Calculated properties

Crystal, Space group, Case, lab value, Method, Remark, Result
CsCl-type LiTl, -, -, -, r²SCAN, -, density of states within about 0.2 eV of the Fermi energy 0.323 states/eV per atom; mean Fermi velocity ⟨vF⟩ 13.74 10⁵ m/s
rutile germania, -, +6.75% shear deformation between [001] and [110], "unstrained GeO2 (rutile, P42/mnm): optical gap = 5.35 eV (direct-allowed transition)", HSE, doubtful: two programs disagree under PBEsol, calculated min. direct gap 3.781 eV
MgCdIn₄O₈, F4̄3m, -, -, PET-MAD-S 1.6 (machine-learned potential), -, Voigt–Reuss–Hill shear modulus 51.25 GPa; polycrystalline Young's modulus (Hill) 137.6 GPa; highest Γ-point phonon frequency of the simulation cell 620.9 cm-1; excess enthalpy over a mechanical mixture of Fd3̄m CdIn₂O₄ and Fd3̄m MgIn₂O₄ 9.754 meV per atom; Voigt-Reuss-Hill Poisson ratio ν_VRH 0.342; longitudinal wave velocity of the polycrystalline aggregate 5.763 km/s
LiLuNiSn, F-43m, -, -, GGA-PBEsol, -, lowest optical phonon frequency at Γ (imaginary shown as negative) 148.8 cm-1; birefringence Δn (ne − no) 0.000
AgI₃, R3̄m, -, -, r²SCAN0, -, average volume per atom 39.8 Å³/atom
Sr₂Sc₂O₅, C2/m, at 2.5 GPa, -, evGW0@r²SCAN, -, calculated bandgap 5.50 eV
ScInN2, P4/nmm, -, -, r²SCAN, -, formation energy from the elements -1.06 eV/atom
YTiB4, P6/mmm, -, -, GGA-PBEsol, -, "elastic constant C33 405.8 GPa; elastic constant C44 214.5 GPa; intraband plasma frequency ωp (isotropic average) 5.367 eV; basal-plane Drude plasma energy ħω_p 5.706 eV; bare c-axis plasma frequency ωp,c 4.617 eV; product of resistivity and electron mean free path, averaged over directions 11.31 10⁻¹⁶ Ω m²"
Y₂SnC, R3̄m, -, -, GGA-PBEsol, -, bulk modulus B0 83 GPa
In₃GaB₂P₆, P3m1, -, -, GGA-PBEsol, -, bulk modulus B0 81 GPa
PbVO₂H, P4/mmm, -, -, r²SCAN+rVV10, not the ground state, calculated bandgap 0.00 eV
Al₃B₄N₇, R3m, at 2.5 GPa, -, PET-OMat-S (machine-learned potential), -, mean κ_lat (T = 300 K) 48.52 W m-1 K-1; κ_lat ⊥ c at 300 K 48.75 W m-1 K-1; κph ∥ c at 300 K 48.06 W m-1 K-1; average κL at 300 K (isotopically pure) 49.61 W m-1 K-1